r2SCAN gives ReBaF8 (space group P4/nmm) a mean Bader basin volume (Ba) of 23.4 Å³, a mean Bader basin volume (Re) of 8.4 Å³ and a mean Bader basin volume (F) of 12.2 Å³.
r2SCAN gives Rh3MnCa2As4 (space group P-4m2) a mean Bader basin volume (Ca) of 13.6 Å³, a mean Bader basin volume (Mn) of 13.5 Å³, a mean Bader basin volume (Rh) of 20.1 Å³ and a mean Bader basin volume (As) of 20.5 Å³.